Relaxed structures from a DFT study of interstitial Li at the intrinsic stacking fault on (111) in InSb (F-43m)

They can include metastable forms, forms that only their symmetry keeps from distorting, and reference structures, such as a clean host or a free molecule. Many lattices were held, and may come from another functional. Learned potentials proposed many of the starting structures, and made any amorphous part.

A periodic cell with the fault and a point defect at one site (60 In, 1 Li and 60 Sb atoms, charge +1), relaxed in r2SCAN:
121
Lattice="13.928 -8.0413 0 0 16.0826 0 0 0 18.9736" pbc="T T T"
Sb 6.963 -4.021 2.827
Sb 11.591 -4.013 2.826
Sb 0.003 0.001 2.796
Sb 4.656 0.007 2.825
Sb 9.284 0.001 2.829
Sb 13.926 0 2.827
Sb 2.333 4.029 2.825
Sb 6.962 4.02 2.827
Sb 11.605 4.008 2.826
Sb 4.642 8.041 2.829
Sb 9.273 8.047 2.826
Sb 2.32 12.045 2.825
In 13.926 -5.319 3.747
In 2.358 -1.362 3.748
In 11.578 6.686 3.748
In 6.969 -1.345 3.771
In 11.607 -1.333 3.772
In 4.646 2.683 3.774
In 9.278 2.679 3.772
In 13.926 2.676 3.774
In 2.319 6.709 3.771
In 6.959 6.697 3.772
In 4.648 10.719 3.772
In 9.279 10.723 3.774
Li 0.05 0.029 5.646
Sb 9.274 -5.354 6.615
Sb 2.352 -1.353 6.631
Sb 6.974 -1.328 6.614
Sb 11.596 -1.339 6.615
Sb 0.004 2.713 6.631
Sb 4.657 2.689 6.615
Sb 9.293 2.675 6.615
Sb 2.336 6.704 6.614
Sb 6.963 6.711 6.615
Sb 11.599 6.697 6.625
Sb 0.001 10.709 6.615
Sb 4.638 10.713 6.615
In 11.58 -6.677 7.6
In 4.702 -2.71 7.598
In 9.283 -2.68 7.583
In 6.97 1.347 7.583
In 11.609 1.338 7.582
In 2.359 1.362 7.605
In 9.247 5.339 7.591
In 0.004 5.426 7.597
In 4.651 5.363 7.583
In 2.321 9.379 7.583
In 6.963 9.385 7.582
In 0.007 13.367 7.6
Sb 11.602 -6.7 10.441
Sb 9.283 -2.682 10.431
Sb 13.926 -2.682 10.44
Sb 2.321 1.341 10.445
Sb 6.962 1.34 10.431
Sb 11.605 1.339 10.431
Sb 4.641 5.36 10.431
Sb 9.286 5.361 10.436
Sb 13.926 5.358 10.442
Sb 2.318 9.381 10.431
Sb 6.962 9.381 10.431
Sb 4.64 13.402 10.44
In 13.924 -5.362 11.386
In 6.965 -1.339 11.384
In 11.6 -1.339 11.383
In 4.647 2.683 11.387
In 9.284 2.676 11.382
In 13.925 2.673 11.387
In 2.323 6.702 11.383
In 6.959 6.702 11.382
In 11.605 6.701 11.385
In 4.639 10.716 11.383
In 9.276 10.724 11.387
In 2.318 14.741 11.386
Sb 13.926 -5.36 14.237
Sb 2.32 -1.341 14.237
Sb 6.963 -1.341 14.235
Sb 11.604 -1.34 14.234
Sb 4.642 2.681 14.238
Sb 9.283 2.68 14.233
Sb 13.926 2.679 14.238
Sb 2.32 6.701 14.234
Sb 6.962 6.701 14.233
Sb 11.604 6.7 14.237
Sb 4.641 10.72 14.234
Sb 9.283 10.721 14.238
In 11.605 -6.701 15.175
In 4.644 -2.682 15.175
In 9.284 -2.68 15.177
In 13.926 -2.678 15.175
In 2.321 1.341 15.173
In 6.964 1.339 15.176
In 11.604 1.34 15.176
In 4.641 5.362 15.176
In 9.281 5.359 15.174
In 13.926 5.36 15.175
In 2.321 9.381 15.177
In 6.962 9.38 15.177
Sb 9.282 -2.679 18.019
Sb 13.925 -2.676 18.017
Sb 2.333 1.348 18.019
Sb 6.964 1.34 18.019
Sb 11.603 1.338 18.019
Sb 13.925 5.346 18.021
Sb 4.642 5.363 18.019
Sb 9.279 5.358 18.017
Sb 2.32 9.379 18.019
Sb 6.96 9.38 18.019
Sb 11.592 9.388 18.021
Sb 4.644 13.399 18.017
In 0 0.001 18.891
In 11.606 -4.012 18.957
In 4.648 -0.006 18.957
In 9.283 0 18.961
In 13.925 0.003 18.959
In 2.318 4.03 18.957
In 6.959 4.018 18.96
In 11.596 4.017 18.958
In 4.64 8.041 18.961
In 9.276 8.034 18.958
In 2.328 12.059 18.957
In 6.965 12.059 18.959

A periodic cell with the fault and a point defect at one site (60 In, 1 Li and 60 Sb atoms, charge +1), relaxed in r2SCAN:
121
Lattice="13.928 -8.0413 0 0 16.0826 0 0 0 18.9736" pbc="T T T"
In 6.965 -4.013 0.003
In 11.607 -4.021 0.004
In 0.008 8.037 0.002
In 13.922 8.037 0.002
In 2.322 12.062 0.005
In 6.964 4.019 0.126
Sb 6.964 -4.022 2.837
Sb 11.607 -4.021 2.84
Sb 0.001 -0.001 2.837
Sb 4.648 -0.004 2.829
Sb 9.281 -0.005 2.829
Sb 2.321 4.025 2.828
Sb 11.608 4.025 2.828
Sb 0.001 8.04 2.837
Sb 4.638 8.038 2.829
Sb 9.291 8.038 2.829
Sb 2.322 12.061 2.84
Sb 6.965 4.021 2.923
In 2.323 -1.34 3.776
In 6.965 -1.343 3.784
In 11.606 -1.339 3.775
In 0.003 2.68 3.775
In 4.616 2.664 3.791
In 9.313 2.664 3.791
In 2.32 6.701 3.784
In 6.965 6.732 3.792
In 11.609 6.701 3.783
In -0.001 10.721 3.775
In 4.644 10.72 3.775
In 9.285 10.719 3.775
Sb 2.324 -1.337 6.618
Sb 6.964 -1.343 6.624
Sb 11.605 -1.337 6.617
Sb 0.006 2.679 6.617
Sb 4.641 2.678 6.631
Sb 9.289 2.678 6.631
Sb 13.923 2.679 6.617
Sb 2.32 6.701 6.624
Sb 6.965 6.703 6.631
Sb 11.609 6.701 6.624
Sb 4.646 10.717 6.617
Sb 9.283 10.717 6.617
In 11.609 -6.697 7.559
In 9.289 -2.685 7.56
In 13.924 -2.682 7.559
In 2.322 1.339 7.578
In 6.965 1.337 7.567
In 11.608 1.339 7.578
In 4.642 5.361 7.566
In 9.289 5.361 7.566
In 2.321 9.386 7.559
In 6.965 9.381 7.578
In 0.006 13.4 7.559
In 4.641 13.398 7.56
Sb 11.609 -6.694 10.414
Sb 9.291 -2.687 10.415
Sb 13.921 -2.683 10.414
Sb 2.325 1.341 10.435
Sb 6.965 1.342 10.425
Sb 11.604 1.341 10.435
Sb 4.645 5.359 10.425
Sb 9.284 5.359 10.425
Sb 2.32 9.389 10.414
Sb 6.964 9.377 10.435
Sb 0.008 13.399 10.414
Sb 4.638 13.396 10.415
In 6.964 -1.347 11.338
In 2.315 6.704 11.335
In 11.613 6.704 11.335
In 2.324 -1.342 11.371
In 11.604 -1.343 11.371
In 0 2.682 11.371
In 4.647 2.682 11.376
In 9.281 2.682 11.376
In 6.964 6.694 11.376
In 0 10.723 11.371
In 4.641 10.719 11.371
In 9.287 10.719 11.371
Sb 6.965 -1.418 14.199
Sb 2.333 -1.333 14.226
Sb 11.597 -1.333 14.226
Sb 0.013 2.687 14.226
Sb 4.66 2.693 14.246
Sb 9.271 2.693 14.246
Sb 13.917 2.687 14.226
Sb 2.244 6.749 14.195
Sb 6.965 6.681 14.246
Sb 11.685 6.748 14.195
Sb 4.646 10.711 14.226
Sb 9.284 10.711 14.226
In 6.966 1.22 15.138
In 4.525 5.429 15.131
In 9.405 5.429 15.132
In 11.616 -6.669 15.191
In 9.305 -2.699 15.191
In 13.901 -2.686 15.191
In 2.326 1.342 15.191
In 11.605 1.342 15.191
In 2.315 9.413 15.192
In 6.965 9.378 15.191
In 0.03 13.396 15.191
In 4.626 13.384 15.191
Li 6.964 4.06 16.108
Sb 4.643 -2.678 18.028
Sb 9.285 -2.678 18.028
Sb 2.314 1.334 18.026
Sb 11.615 1.334 18.026
Sb 6.964 1.358 18.009
Sb 0.004 5.359 18.028
Sb 4.658 5.352 18.006
Sb 9.27 5.352 18.006
Sb 13.925 5.359 18.028
Sb 2.325 9.379 18.028
Sb 6.964 9.39 18.027
Sb 11.604 9.379 18.028
In 4.637 0.005 18.965
In 9.293 0.005 18.965
In 2.324 4.011 18.964
In 11.605 4.011 18.964
In 4.652 8.044 18.964
In 9.277 8.044 18.964

A periodic cell with the fault and a point defect at one site (60 In, 1 Li and 60 Sb atoms, charge +1), relaxed in r2SCAN:
121
Lattice="13.928 -8.0413 0 0 16.0826 0 0 0 18.9736" pbc="T T T"
In 2.323 4.012 0.002
Sb 11.607 -4.033 2.835
Sb 4.643 -0.012 2.835
Sb 9.287 -0.012 2.834
Sb 2.322 4.009 2.838
Sb 6.965 4.009 2.836
Sb 11.607 4.009 2.831
Sb 0 8.03 2.835
Sb 4.643 8.03 2.835
Sb 9.285 8.03 2.834
Sb 2.322 12.052 2.834
Sb 6.964 12.051 2.831
Sb 0 16.071 2.835
In 6.966 -1.352 3.771
In 11.609 -1.352 3.776
In 0 2.669 3.774
In 4.644 2.669 3.774
In 9.288 2.669 3.772
In 2.322 6.691 3.774
In 6.964 6.689 3.776
In 11.606 6.689 3.771
In 0 10.712 3.771
In 4.644 10.712 3.772
In 9.284 10.711 3.771
In 2.322 14.733 3.777
Sb 6.965 -1.354 6.614
Sb 11.61 -1.352 6.623
Sb 0.002 2.671 6.62
Sb 4.64 2.671 6.621
Sb 9.29 2.672 6.614
Sb 13.925 2.673 6.614
Sb 2.321 6.688 6.62
Sb 6.963 6.69 6.622
Sb 11.606 6.686 6.613
Sb 4.646 10.715 6.614
Sb 9.28 10.714 6.613
Sb 2.322 14.736 6.624
In 6.967 1.329 7.542
In 2.322 9.374 7.541
In 11.603 9.37 7.538
In 9.287 -2.69 7.562
In 2.321 1.334 7.569
In 11.609 1.33 7.562
In 0.004 5.348 7.568
In 4.642 5.35 7.566
In 9.285 5.351 7.562
In 6.963 9.372 7.562
In 0.001 13.394 7.562
In 4.644 13.394 7.563
Sb 9.292 -2.691 10.417
Sb 2.319 1.344 10.439
Sb 7.007 1.304 10.401
Sb 11.611 1.324 10.418
Sb 0.011 5.34 10.438
Sb 4.634 5.345 10.434
Sb 9.278 5.347 10.418
Sb 11.553 9.34 10.398
Sb 2.32 9.423 10.401
Sb 6.958 9.366 10.417
Sb 0.003 13.398 10.418
Sb 4.64 13.398 10.418
In 13.847 -5.42 11.338
In 4.712 2.632 11.34
In 2.323 6.771 11.337
In 6.966 -1.369 11.377
In 11.609 -1.353 11.38
In 9.301 2.674 11.377
In 13.912 2.681 11.377
In 6.963 6.69 11.38
In 11.602 6.669 11.377
In 4.655 10.722 11.377
In 9.264 10.719 11.377
In 2.322 14.734 11.38
Li 2.268 3.988 12.887
Sb 13.916 -5.379 14.235
Sb 6.957 -1.358 14.229
Sb 11.596 -1.344 14.23
Sb 4.641 2.67 14.231
Sb 9.286 2.677 14.229
Sb 13.919 2.667 14.229
Sb 2.321 6.688 14.229
Sb 6.975 6.697 14.23
Sb 11.613 6.68 14.229
Sb 4.649 10.708 14.229
Sb 9.279 10.722 14.228
Sb 2.322 14.72 14.231
In 9.282 -2.685 15.19
In 13.9 -2.678 15.203
In 2.319 1.299 15.205
In 6.992 1.312 15.189
In 11.601 1.331 15.19
In 4.669 5.365 15.202
In 9.288 5.353 15.19
In 11.566 9.347 15.192
In 2.32 9.403 15.189
In 6.968 9.372 15.19
In 0.004 13.386 15.191
In 4.641 13.386 15.19
Sb 9.283 -2.687 18.027
Sb 2.321 1.332 18.036
Sb 6.958 1.335 18.027
Sb 11.604 1.332 18.027
Sb 0.002 5.35 18.035
Sb 4.642 5.351 18.035
Sb 9.288 5.353 18.027
Sb 2.322 9.366 18.026
Sb 6.966 9.374 18.027
Sb 11.612 9.375 18.029
Sb 0.001 13.389 18.027
Sb 4.642 13.389 18.027
In 11.603 -4.026 18.971
In 4.643 -0.015 18.971
In 9.284 -0.007 18.969
In 13.924 -0.006 18.97
In 6.969 4.015 18.971
In 11.607 4.012 18.97
In 4.648 8.035 18.971
In 9.286 8.033 18.969
In 2.322 12.051 18.97
In 6.965 12.053 18.969
In 0.001 16.067 18.971

A periodic cell with the fault and a point defect at one site (60 In, 1 Li and 60 Sb atoms, charge +1), relaxed in r2SCAN:
121
Lattice="13.928 -8.0413 0 0 16.0826 0 0 0 18.9736" pbc="T T T"
Sb 11.595 -4.025 2.821
Sb 4.645 -0.024 2.821
Sb 9.287 -0.01 2.822
Sb 13.917 -0.003 2.821
Sb 2.323 4.011 2.801
Sb 6.978 4.017 2.821
Sb 11.608 4.01 2.825
Sb 4.656 8.039 2.821
Sb 9.286 8.031 2.822
Sb 2.322 12.052 2.822
Sb 6.965 12.052 2.825
Sb 0.001 16.059 2.821
In 13.897 -5.39 3.746
In 4.679 2.651 3.746
In 2.323 6.73 3.746
In 6.972 -1.352 3.767
In 11.604 -1.348 3.769
In 9.292 2.666 3.767
In 6.969 6.693 3.768
In 11.601 6.689 3.766
In 0.003 10.718 3.767
In 4.643 10.719 3.767
In 9.281 10.707 3.766
In 2.323 14.728 3.769
Li 2.32 4.011 5.682
Sb 13.905 -5.386 6.627
Sb 6.959 -1.361 6.61
Sb 11.594 -1.344 6.61
Sb 4.667 2.656 6.627
Sb 9.291 2.679 6.61
Sb 13.917 2.67 6.61
Sb 2.322 6.718 6.627
Sb 6.978 6.698 6.61
Sb 11.613 6.681 6.609
Sb 4.654 10.711 6.61
Sb 9.28 10.721 6.61
Sb 2.322 14.716 6.61
In 9.283 -2.688 7.578
In 13.894 -2.671 7.597
In 2.323 1.29 7.597
In 7.017 1.299 7.593
In 11.603 1.331 7.578
In 4.678 5.37 7.597
In 9.29 5.354 7.578
In 11.555 9.341 7.593
In 2.322 9.431 7.593
In 6.969 9.372 7.578
In 0.002 13.387 7.578
In 4.642 13.387 7.579
Sb 9.285 -2.691 10.427
Sb 13.925 -2.69 10.439
Sb 2.322 1.326 10.438
Sb 6.964 1.329 10.436
Sb 11.606 1.329 10.427
Sb 4.645 5.351 10.438
Sb 9.286 5.35 10.426
Sb 2.322 9.37 10.436
Sb 6.965 9.37 10.426
Sb 11.607 9.37 10.436
Sb 0.001 13.39 10.426
Sb 4.642 13.39 10.427
In 6.963 -1.356 11.379
In 11.6 -1.348 11.383
In 0 2.669 11.381
In 4.642 2.669 11.381
In 9.289 2.672 11.379
In 13.924 2.67 11.379
In 2.321 6.689 11.381
In 6.97 6.693 11.383
In 11.607 6.685 11.379
In 4.647 10.712 11.379
In 9.281 10.713 11.379
In 2.321 14.723 11.383
Sb 6.965 -1.351 14.23
Sb 11.607 -1.35 14.234
Sb 0 2.67 14.232
Sb 4.644 2.67 14.232
Sb 9.287 2.67 14.23
Sb 2.322 6.692 14.232
Sb 6.965 6.691 14.233
Sb 11.607 6.69 14.229
Sb 0 10.712 14.23
Sb 4.644 10.712 14.23
Sb 9.285 10.712 14.229
Sb 2.322 14.732 14.234
In 9.286 -2.691 15.173
In 2.322 1.33 15.171
In 6.968 1.329 15.17
In 11.608 1.331 15.173
In 9.287 5.35 15.172
In 0.001 5.351 15.171
In 4.644 5.351 15.171
In 2.323 9.375 15.17
In 6.965 9.372 15.172
In 11.605 9.37 15.169
In 0 13.392 15.173
In 4.645 13.392 15.172
Sb 9.284 -2.691 18.015
Sb 13.917 -2.684 18.017
Sb 2.322 1.317 18.017
Sb 6.969 1.327 18.012
Sb 11.607 1.332 18.015
Sb 4.654 5.357 18.017
Sb 9.288 5.35 18.014
Sb 2.322 9.377 18.013
Sb 6.965 9.374 18.014
Sb 11.603 9.369 18.012
Sb -0.001 13.391 18.015
Sb 4.644 13.391 18.015
In 2.322 4.011 18.896
In 11.601 -4.037 18.952
In 4.652 -0.013 18.953
In 9.29 -0.012 18.955
In 6.972 4.005 18.952
In 11.607 4.011 18.957
In 0.003 8.04 18.953
In 4.642 8.04 18.953
In 9.283 8.03 18.955
In 13.92 8.029 18.953
In 2.322 12.056 18.955
In 6.965 12.052 18.957

A periodic cell with the fault and a point defect at one site (60 In, 1 Li and 60 Sb atoms, charge +1), relaxed in r2SCAN:
121
Lattice="13.928 -8.0413 0 0 16.0826 0 0 0 18.9736" pbc="T T T"
In 9.286 0 -0.001
In 4.643 8.042 -0.001
Sb 6.964 -4.02 2.838
Sb 11.594 -4.013 2.837
Sb 0 0.001 2.816
Sb 4.655 0.007 2.836
Sb 9.285 0.001 2.84
Sb 2.334 4.029 2.837
Sb 6.964 4.021 2.838
Sb 11.607 4.007 2.837
Sb 0 8.042 2.838
Sb 4.643 8.042 2.84
Sb 9.273 8.049 2.837
Sb 2.322 12.048 2.837
In 9.282 -5.358 3.785
In 2.355 -1.359 3.761
In 6.97 -1.344 3.782
In 11.608 -1.333 3.782
In 0 2.72 3.761
In 4.647 2.683 3.785
In 9.279 2.679 3.782
In 2.321 6.709 3.782
In 6.959 6.697 3.782
In 11.574 6.683 3.761
In 0 10.718 3.785
In 4.65 10.72 3.782
Li 0 0.002 5.693
Sb 9.272 -5.353 6.626
Sb 2.345 -1.353 6.642
Sb 6.969 -1.33 6.626
Sb 11.595 -1.339 6.626
Sb 0 2.709 6.642
Sb 4.655 2.689 6.626
Sb 9.291 2.671 6.626
Sb 2.333 6.702 6.626
Sb 6.958 6.712 6.626
Sb 11.584 6.688 6.642
Sb 0 10.707 6.626
Sb 4.637 10.712 6.626
In 11.573 -6.68 7.613
In 4.695 -2.71 7.608
In 9.281 -2.679 7.595
In 6.967 1.344 7.594
In 11.608 1.337 7.595
In 2.355 1.36 7.613
In 9.234 5.332 7.608
In 0 5.422 7.608
In 4.647 5.363 7.594
In 2.32 9.378 7.595
In 6.961 9.386 7.595
In 0 13.363 7.613
Sb 9.284 -2.681 10.443
Sb 6.964 1.341 10.443
Sb 11.607 1.34 10.443
Sb 4.643 5.361 10.443
Sb 2.32 9.381 10.443
Sb 6.963 9.382 10.443
Sb 11.604 -6.7 10.454
Sb 4.642 -2.68 10.451
Sb 2.323 1.342 10.454
Sb -0.001 5.36 10.451
Sb 9.285 5.361 10.451
Sb -0.001 13.399 10.454
In 9.278 -5.358 11.398
In 2.32 -1.34 11.397
In 6.966 -1.338 11.395
In 11.602 -1.339 11.395
In -0.001 2.68 11.397
In 4.648 2.684 11.398
In 9.285 2.676 11.395
In 2.324 6.702 11.395
In 6.96 6.703 11.395
In 11.606 6.701 11.397
In -0.001 10.714 11.399
In 4.641 10.717 11.395
Sb 9.285 -5.36 14.249
Sb 2.323 -1.34 14.248
Sb 6.965 -1.34 14.246
Sb 11.607 -1.339 14.246
Sb 0 2.682 14.248
Sb 4.644 2.681 14.249
Sb 9.285 2.68 14.246
Sb 2.322 6.702 14.246
Sb 6.963 6.701 14.246
Sb 11.606 6.701 14.248
Sb 0.001 10.722 14.249
Sb 4.644 10.721 14.246
In 11.607 -6.7 15.186
In 4.646 -2.681 15.186
In 9.287 -2.679 15.188
In 2.322 1.341 15.186
In 6.966 1.34 15.188
In 11.607 1.341 15.188
In 0.001 5.364 15.185
In 4.643 5.362 15.188
In 9.283 5.36 15.186
In 2.323 9.382 15.188
In 6.964 9.381 15.188
In 0.001 13.403 15.186
Sb 11.596 -6.694 18.032
Sb 4.646 -2.682 18.028
Sb 9.284 -2.679 18.03
Sb 2.333 1.347 18.032
Sb 6.966 1.34 18.03
Sb 11.606 1.339 18.03
Sb 0 5.365 18.028
Sb 4.644 5.362 18.03
Sb 9.282 5.359 18.028
Sb 2.322 9.38 18.03
Sb 6.962 9.382 18.03
Sb 0 13.39 18.033
In 0 0.001 18.911
In 6.967 -4.022 18.97
In 11.608 -4.012 18.968
In 4.65 -0.005 18.968
In 2.32 4.03 18.968
In 6.962 4.019 18.971
In 11.599 4.018 18.968
In 0 8.045 18.97
In 9.279 8.036 18.968
In 2.33 12.059 18.968

A periodic cell with the fault and a point defect at one site (60 In, 1 Li and 60 Sb atoms, charge +1), relaxed in r2SCAN:
121
Lattice="13.928 -8.0413 0 0 16.0826 0 0 0 18.9736" pbc="T T T"
In 13.926 -8.037 0.006
In 6.965 -4.019 0
In 11.608 -4.021 0.006
In 4.645 0.004 0.006
In 9.286 0.002 0.001
In 2.322 4.023 -0.002
In 6.963 4.021 0.006
In 11.606 4.023 0
In 0.002 8.045 0.005
In 4.641 8.044 0.005
In 9.285 8.043 0.001
In 2.322 12.064 0.001
Sb 13.925 -8.035 2.848
Sb 6.964 -4.018 2.841
Sb 11.609 -4.024 2.848
Sb 4.646 0.006 2.847
Sb 9.283 0.004 2.84
Sb 2.321 4.024 2.84
Sb 6.962 4.018 2.848
Sb 11.606 4.023 2.841
Sb 0.003 8.045 2.846
Sb 4.639 8.045 2.846
Sb 9.288 8.045 2.841
Sb 2.321 12.06 2.84
In 9.283 -5.359 3.783
In 2.321 -1.339 3.763
In 6.966 -1.34 3.782
In 11.607 -1.338 3.765
In 0.007 2.686 3.788
In 4.636 2.686 3.788
In 9.288 2.683 3.782
In 13.926 2.685 3.782
In 2.321 6.699 3.785
In 6.964 6.703 3.765
In 11.605 6.702 3.782
In 4.645 10.727 3.782
Sb 9.29 -5.359 6.627
Sb 6.96 -1.334 6.627
Sb 11.567 -1.318 6.613
Sb 0.011 2.686 6.645
Sb 4.631 2.686 6.645
Sb 9.279 2.683 6.627
Sb 2.32 6.695 6.64
Sb 7.002 6.724 6.613
Sb 11.609 6.708 6.627
Sb 0 10.717 6.626
Sb 4.641 10.717 6.626
Sb 2.321 14.692 6.611
In 13.871 -2.643 7.547
In 2.321 1.262 7.547
In 4.699 5.398 7.547
In 11.608 -6.698 7.583
In 4.657 -2.69 7.582
In 9.27 -2.685 7.582
In 6.962 1.343 7.583
In 11.603 1.356 7.582
In 9.3 5.357 7.582
In 13.913 5.351 7.582
In 2.321 9.384 7.582
In 6.966 9.397 7.582
Li 2.319 3.968 9.263
Sb 4.655 -2.68 10.435
Sb 9.28 -2.691 10.435
Sb 13.923 -2.679 10.44
Sb 2.32 1.319 10.445
Sb 6.975 1.334 10.435
Sb 11.613 1.346 10.435
Sb 9.288 5.35 10.435
Sb 4.645 5.363 10.44
Sb 13.913 5.361 10.435
Sb 2.32 9.397 10.434
Sb 6.956 9.387 10.435
Sb 11.593 9.375 10.435
In 13.897 -5.382 11.42
In 6.969 -1.34 11.405
In 11.57 -1.323 11.405
In 4.67 2.66 11.419
In 9.288 2.675 11.404
In 2.32 6.736 11.418
In 6.998 6.718 11.405
In 11.598 6.702 11.405
In 0 10.726 11.403
In 4.64 10.725 11.403
In 9.28 10.716 11.404
In 2.32 14.687 11.41
Sb 9.284 -5.36 14.252
Sb 2.322 -1.336 14.255
Sb 6.967 -1.339 14.253
Sb 11.61 -1.34 14.251
Sb -0.001 2.682 14.262
Sb 4.644 2.682 14.262
Sb 9.288 2.681 14.252
Sb 2.322 6.706 14.26
Sb 6.961 6.701 14.251
Sb 11.604 6.703 14.253
Sb 0 10.726 14.252
Sb 4.643 10.726 14.252
In 4.647 -2.677 15.198
In 9.287 -2.681 15.197
In 2.322 1.343 15.2
In 6.971 1.34 15.198
In 11.61 1.344 15.196
In 0.001 5.364 15.199
In 4.643 5.364 15.199
In 9.285 5.361 15.197
In 13.925 5.364 15.198
In 2.322 9.392 15.197
In 6.962 9.385 15.196
In 11.601 9.381 15.198
Sb 11.606 -6.699 18.037
Sb 4.642 -2.676 18.038
Sb 9.288 -2.679 18.037
Sb 2.321 1.341 18.039
Sb 6.964 1.342 18.037
Sb 11.608 1.341 18.036
Sb -0.001 5.364 18.039
Sb 4.644 5.364 18.039
Sb 9.283 5.362 18.037
Sb 2.321 9.384 18.036
Sb 6.963 9.382 18.036
Sb 0 13.406 18.038

A periodic cell with the fault and a point defect at one site (60 In, 1 Li and 60 Sb atoms, charge +1), relaxed in r2SCAN:
121
Lattice="13.928 -8.0413 0 0 16.0826 0 0 0 18.9736" pbc="T T T"
In 6.965 -4.02 0.011
In 11.601 -4.016 0.013
In 4.643 -0.006 0.013
In 9.284 0.002 0.011
In 13.923 0.004 0.013
In 2.323 4.022 0.017
In 6.97 4.024 0.013
In 11.607 4.022 0.011
In 4.649 8.045 0.013
In 9.286 8.042 0.012
In 2.322 12.061 0.011
In 0.001 16.077 0.013
Sb 6.965 -4.02 2.847
Sb 9.288 0.001 2.849
Sb 11.608 4.021 2.847
Sb 9.285 8.042 2.85
Sb 2.323 12.063 2.849
Sb 11.607 -4.02 2.851
Sb 0.001 0 2.851
Sb 4.644 0 2.85
Sb 2.323 4.021 2.853
Sb 6.966 4.021 2.85
Sb 0.001 8.042 2.85
Sb 4.644 8.042 2.85
In 9.284 -5.36 3.787
In 2.323 -1.338 3.792
In 6.967 -1.34 3.787
In 11.61 -1.34 3.792
In 0.001 2.681 3.788
In 4.646 2.681 3.789
In 9.289 2.681 3.787
In 2.323 6.703 3.789
In 6.964 6.701 3.791
In 11.607 6.7 3.787
In 0.001 10.724 3.787
In 4.645 10.724 3.787
Sb 9.282 -5.359 6.629
Sb 2.322 -1.336 6.638
Sb 6.966 -1.344 6.629
Sb 11.61 -1.341 6.638
Sb 0.002 2.682 6.635
Sb 4.641 2.682 6.635
Sb 9.29 2.681 6.629
Sb 13.925 2.684 6.629
Sb 2.322 6.699 6.635
Sb 6.963 6.7 6.637
Sb 11.606 6.697 6.629
Sb 4.646 10.725 6.629
In 4.644 -2.679 7.577
In 9.288 -2.68 7.577
In 2.322 1.345 7.582
In 6.967 1.339 7.558
In 11.609 1.341 7.577
In 0.004 5.359 7.583
In 4.641 5.36 7.58
In 9.285 5.36 7.577
In 2.322 9.384 7.557
In 6.963 9.382 7.576
In 11.605 9.38 7.556
In 0.001 13.404 7.577
Sb 4.64 -2.675 10.432
Sb 9.292 -2.681 10.433
Sb 7.003 1.316 10.418
Sb 11.61 1.335 10.433
Sb 4.635 5.357 10.448
Sb 9.279 5.358 10.432
Sb 2.32 9.428 10.417
Sb 6.958 9.377 10.432
Sb 11.56 9.355 10.416
Sb 0.003 13.408 10.432
Sb 2.319 1.353 10.451
Sb 0.01 5.353 10.452
In 13.857 -5.402 11.355
In 6.966 -1.357 11.39
In 2.321 -1.338 11.392
In 11.608 -1.341 11.393
In 4.704 2.647 11.356
In 9.299 2.684 11.39
In 13.914 2.691 11.39
In 6.964 6.701 11.392
In 11.603 6.682 11.39
In 2.323 6.773 11.356
In 4.653 10.732 11.39
In 9.267 10.728 11.39
Li 2.28 4.005 13.02
Sb 9.278 -5.35 14.242
Sb 6.957 -1.348 14.242
Sb 11.596 -1.334 14.244
Sb 4.645 2.679 14.248
Sb 9.286 2.689 14.243
Sb 13.916 2.68 14.242
Sb 2.321 6.707 14.249
Sb 6.975 6.708 14.244
Sb 11.612 6.691 14.242
Sb 4.65 10.72 14.242
Sb 2.322 14.73 14.244
Sb 13.912 -5.37 14.252
In 9.283 -2.674 15.205
In 13.899 -2.666 15.221
In 2.319 1.307 15.221
In 6.997 1.319 15.207
In 11.601 1.341 15.205
In 4.671 5.378 15.22
In 9.287 5.364 15.205
In 2.319 9.424 15.207
In 6.967 9.382 15.205
In 11.561 9.356 15.21
In 0.003 13.398 15.205
In 4.64 13.397 15.204
Sb 11.612 -6.698 18.045
Sb 9.283 -2.677 18.042
Sb 6.958 1.344 18.043
Sb 11.604 1.343 18.041
Sb 9.288 5.363 18.041
Sb 2.321 9.375 18.043
Sb 6.967 9.384 18.041
Sb 0.001 13.399 18.041
Sb 4.643 13.399 18.041
Sb 2.321 1.342 18.052
Sb 0.001 5.36 18.052
Sb 4.643 5.361 18.051
